{"compound": "acetylacetone (enol) adsorbed on θ-TaN(0001), with a full layer of NH in the places of the next N", "system": "coverage 1.12 per nm², intact", "method": "r²SCAN+rVV10", "remark": "not checked against measurements; an idealized termination", "adsorbate binding energy E_b (more negative = stronger binding) [eV]": -0.65}
{"compound": "BCl3(ads) on clean W(110)", "system": "coverage 0.88 per nm², intact", "method": "vdW-DF2", "remark": "the same calculation in r2SCAN+rVV10 missed its lab check; at best metastable, as a reacted form is lower in r2SCAN+rVV10", "adsorbate binding energy E_b (more negative = stronger binding) [eV]": -1.08}
{"compound": "SiCl4/h-BN (freestanding monolayer)", "system": "coverage 0.74 per nm², intact", "method": "RPBE-D3//r²SCAN+rVV10", "remark": "not checked against measurements", "adsorbate binding energy E_b (more negative = stronger binding) [eV]": -0.34}
{"compound": "SiH2/α-cristobalite SiO2(101), surface groups: 2.4 OSiMe3 nm⁻² + 2.4 OH nm⁻²", "system": "coverage 0.61 per nm², intact", "method": "rev-vdW-DF2//r²SCAN+rVV10", "remark": "not checked against measurements; distant slab atoms move, so it may depend on the cell's size; one of several forms of this termination; at best metastable, as a reacted form is lower in r2SCAN+rVV10", "adsorbate binding energy E_b (more negative = stronger binding) [eV]": -1.01}
{"compound": "MeOH adsorbed on bare Co(0001)", "system": "coverage 1.19 per nm², intact", "method": "r²SCAN+rVV10", "remark": "this method missed its lab check", "adsorbate binding energy E_b (more negative = stronger binding) [eV]": -0.70}
{"compound": "adsorbed HCOOH on Ru(0001) (cyclopentadienyl precoverage 1.9 nm⁻²)", "system": "1.59 nm² cell", "method": "RPBE//rev-vdW-DF2", "remark": "the same calculation in rev-vdW-DF2 missed its lab check on clean surfaces", "adsorption energy ΔE_ads (exothermic negative) [eV]": 0.08}
{"compound": "AlMe3 adsorbed on zinc-blende ZnS(110), with one H2S for each top Zn, a third of them split into SH and H", "system": "coverage 0.82 per nm², intact", "method": "rev-vdW-DF2//r²SCAN+rVV10", "remark": "not checked against measurements; counts from the monomer, though the vapour can be largely dimers", "adsorbate binding energy E_b (more negative = stronger binding) [eV]": -0.85}
{"compound": "O2 on the hydroxylated (111) surface of cubic bixbyite Y2O3, 3.1 bridging OH nm⁻²", "system": "coverage 0.52 per nm², intact", "method": "HSE06-D3//r²SCAN+rVV10", "remark": "not checked against measurements; the gap nearly closes, so it's sensitive to the cell and method", "adsorbate binding energy E_b (more negative = stronger binding) [eV]": -0.12}
{"compound": "HBr(ads) on clean Ir(111)", "system": "coverage 0.98 per nm², intact", "method": "vdW-DF2", "remark": "the same calculation in r2SCAN+rVV10 missed its lab check; at best metastable, as a reacted form is lower in r2SCAN+rVV10", "adsorbate binding energy E_b (more negative = stronger binding) [eV]": -0.21}
{"compound": "CHF3-adsorbed hydroxylated m-ZrO2 (-111) surface, 4.5 bridging OH groups/nm²", "system": "coverage 0.75 per nm², intact", "method": "ωB97M-V//r²SCAN+rVV10", "remark": "not checked against measurements", "adsorbate binding energy E_b (more negative = stronger binding) [eV]": -0.63}
{"compound": "CF4(ads) on a-Al2O3, OH site density 7.2 /nm²", "system": "coverage 0.90 per nm², intact", "method": "ωB97M-V//r²SCAN+rVV10", "remark": "not checked against measurements; one small patch, and a learned potential made the glass; the surface is metastable, as it has a lower form; a bond of the surface opens", "adsorbate binding energy E_b (more negative = stronger binding) [eV]": -0.39}
{"compound": "BuOH adsorbed on bare Cu(111)", "system": "coverage 1.14 per nm², intact", "method": "rev-vdW-DF2", "remark": "the same calculation in r2SCAN+rVV10 missed its lab check", "adsorbate binding energy E_b (more negative = stronger binding) [eV]": -0.65}
{"compound": "cyclo[CH2CH2CH2CH2CH2] adsorbed on Al-terminated RuAl(100)", "method": "RPBE//rev-vdW-DF2", "remark": "the same calculation in rev-vdW-DF2 missed its lab check", "adsorption energy ΔE_ads (exothermic negative) [eV]": 0.16, "reaction energy of formation from gaseous CH4 and gaseous H2 [eV]": 4.26}
{"compound": "SnCl4/Si(100)-(2×1) with OH and H on opposite ends of each dimer and every OH on the same side of the row", "system": "coverage 0.85 per nm², intact", "method": "rev-vdW-DF2//r²SCAN+rVV10", "remark": "not checked against measurements; at best metastable, as a reacted form is lower in r2SCAN+rVV10", "adsorbate binding energy E_b (more negative = stronger binding) [eV]": -0.71}
{"compound": "WCl4_ad on the Si-terminated (112) facet of tetragonal WSi2 in the presence of 14.5 preadsorbed silicon atoms per nm²", "system": "1.24 nm² cell", "method": "rev-vdW-DF2", "remark": "this method missed its lab check on clean surfaces; the surface itself rearranges; an adsorbed state may be short-lived; the search may have missed a lower arrangement of the layer", "adsorption energy ΔE_ads (exothermic negative) [eV]": -2.99}
{"compound": "SiCl2 adsorbed on the Rh(111) surface", "method": "optB88-vdW//rev-vdW-DF2", "remark": "the same calculation in rev-vdW-DF2 missed its lab check", "adsorption energy ΔE_ads (exothermic negative) [eV]": -3.34, "E_form (ref. HCl(g), SiH4(g), H2(g)) [eV]": -3.59}
{"compound": "chlorine atom adsorbed on the clean (100) facet of MgO", "system": "coverage 0.71 per nm²", "method": "HSE06-D3//r²SCAN+rVV10", "remark": "not checked against measurements", "adsorbate binding energy E_b (more negative = stronger binding) [eV]": -1.41, "binding energy relative to ½ Cl2 (negative = more stable than ½ Cl2) [eV]": -0.09}
{"compound": "HBr adsorbed on bare β-Si3N4(0001)", "system": "coverage 0.67 per nm², intact", "method": "RPBE-D3//r²SCAN+rVV10", "remark": "not checked against measurements; the surface is metastable, as it has a lower form; at best metastable, as a reacted form is lower in r2SCAN+rVV10", "adsorbate binding energy E_b (more negative = stronger binding) [eV]": -0.72}
{"compound": "NO adsorbed on bare InP(110)", "system": "coverage 0.68 per nm², intact", "method": "ωB97M-V//r²SCAN+rVV10", "remark": "the same calculation in r2SCAN+rVV10 missed its lab check; a bond of the surface opens", "adsorbate binding energy E_b (more negative = stronger binding) [eV]": -0.19}
{"compound": "iPr-dad adsorbed on Ni-terminated δ-Ni2Si(100) (axes b < a < c)", "system": "iPr-dad: 1,4-diisopropyl-1,4-diazabutadiene", "method": "RPBE//rev-vdW-DF2", "remark": "the same calculation in rev-vdW-DF2 missed its lab check", "adsorption energy ΔE_ads (exothermic negative) [eV]": -0.35, "E_form (ref. CH4(g), NH3(g), H2(g)) [eV]": 9.25}
{"compound": "AlH2(CH3CH(CH3)O) adsorbed on Al-terminated γ-TiAl(110)", "method": "rev-vdW-DF2", "remark": "this method missed its lab check; some starts fell apart, so it may be short-lived", "adsorption energy ΔE_ads (exothermic negative) [eV]": -2.37, "energy of formation from Al(s), CH4(g), H2O(g) and H2(g) [eV]": -0.17}
{"compound": "CO adsorbed on the Mo(110)(2×1)-O surface with O in threefold hollows at 1/2 ML", "system": "coverage 0.89 per nm², intact", "method": "vdW-DF2", "remark": "not checked against measurements", "adsorbate binding energy E_b (more negative = stronger binding) [eV]": -0.83}
{"compound": "SiClI3 on tetragonal MoSi2(112) with Si termination", "method": "r²SCAN+rVV10//rev-vdW-DF2", "remark": "the same calculation in rev-vdW-DF2 missed its lab check; an adsorbate has partly split", "adsorption energy ΔE_ads (exothermic negative) [eV]": -1.88, "formation energy with HCl(g), SiH4(g), HI(g) and H2(g) as reference species [eV]": -4.74}
{"compound": "Si-terminated IrSi(011) slab (axes b < a < c) carrying adsorbed HCHO", "method": "RPBE//rev-vdW-DF2", "remark": "the same calculation in rev-vdW-DF2 missed its lab check", "adsorption energy ΔE_ads (exothermic negative) [eV]": -1.18, "E_form (ref. CH4(g), H2O(g), H2(g)) [eV]": 1.19}
{"compound": "Ru(EtCp)2 adsorbed on hydroxylated wurtzite ZnO(10-10), with 3.0 terminal OH, 3.0 bridging OH and 3.0 H2O per nm²", "system": "coverage 0.75 per nm², intact", "method": "rev-vdW-DF2//r²SCAN+rVV10", "remark": "not checked against measurements", "adsorbate binding energy E_b (more negative = stronger binding) [eV]": -0.75}
{"compound": "CH3NH2 adsorbed on the (10-12) facet of TaSi2 with Si as the terminating layer", "method": "rev-vdW-DF2", "remark": "this method missed its lab check", "adsorption energy ΔE_ads (exothermic negative) [eV]": -1.04, "E_form (ref. CH4(g), NH3(g), H2(g)) [eV]": 0.00}
{"compound": "SiMe3(NMe2) adsorbed on bare In0.5Ga0.5As(110)", "system": "coverage 0.69 per nm², intact", "method": "ωB97M-V//r²SCAN+rVV10", "remark": "the same calculation in r2SCAN+rVV10 missed its lab check; the alloy is an ordered stand-in", "adsorbate binding energy E_b (more negative = stronger binding) [eV]": -1.29}
{"compound": "SiH3N(CH3)2* on Si-terminated CoSi2(111) precovered with 16.1 Si*/nm²", "system": "1.12 nm² cell", "method": "optB88-vdW//rev-vdW-DF2", "remark": "the same calculation in rev-vdW-DF2 missed its lab check on clean surfaces", "adsorption energy ΔE_ads (exothermic negative) [eV]": -0.82, "adsorption energy difference from the bare surface (positive if weaker) [eV]": 0.22}
{"compound": "BCl3 on GaN(0001) where each top Ga atom carries either NH2 (three in four) or NH3 (one in four)", "system": "coverage 0.95 per nm², intact", "method": "RPBE-D3//r²SCAN+rVV10", "remark": "not checked against measurements; the slab has an unscreened polarization field", "adsorbate binding energy E_b (more negative = stronger binding) [eV]": -0.84}
{"compound": "AlMe3 adsorbed on TiN(111), with a full layer of NH in the places of the next N", "system": "coverage 1.08 per nm², intact", "method": "rev-vdW-DF2", "remark": "not checked against measurements; an idealized termination; counts from the monomer, though the vapour can be largely dimers", "adsorbate binding energy E_b (more negative = stronger binding) [eV]": -0.80}
{"compound": "AlMe3 adsorbed on Si0.5Ge0.5(100), with OH on each dimer's Si and H on its Ge, on alternate sides of the row", "system": "coverage 0.82 per nm², intact", "method": "RPA+rSE@PBEsol//r²SCAN+rVV10", "remark": "not checked against measurements; one random arrangement of the alloy; counts from the monomer, though the vapour can be largely dimers; at best metastable, as a reacted form is lower in r2SCAN+rVV10", "adsorbate binding energy E_b (more negative = stronger binding) [eV]": -1.39}
{"compound": "SiH2Cl2 adsorbed on Si-terminated C54-TiSi2(111) precovered with 8.8 Br per nm²", "system": "1.36 nm² cell", "method": "r²SCAN+rVV10//rev-vdW-DF2", "remark": "the same calculation in rev-vdW-DF2 missed its lab check on clean surfaces; the surface itself rearranges; the layer rearranges into a lower form than its reference; the search may have missed a lower arrangement of the layer; may include a further rebuilding of the surface; the layer is metastable", "adsorption energy ΔE_ads (exothermic negative) [eV]": -0.32}